Computed values

| formula | space group | system | functional | result |
|---|---|---|---|---|
| YSc2InN4 | Cmmm | +0.5% biaxial strain in the (001) plane | HSE | theoretical direct gap Eg,dir 1.859 eV; ΔE vs. the undeformed cell 0.716 meV atom⁻¹; average in-plane stress (σxx + σyy)/2 (tensile > 0) 2.089 GPa |
| Cs2PtF4Cl2 | I4/mmm | +2% uniaxial strain along [001], other dimensions held | r²SCAN | lowest zone-centre optic mode frequency (negative when imaginary) 31.26 1/cm; average electronic part of the relative permittivity 2.634; zero-frequency electronic refractive index (directional average) 1.623; birefringence (ne − no) 0.141 |
| GeO6SSr | #149 | - | BEEF-vdW | theoretical band gap 3.5 eV |
| A15 IrV3 | - | +3.6% biaxial strain in the (111) plane, other dimensions held | DFT-LDA | DOS near EF (about ±0.2 eV) 0.739 states/eV per atom |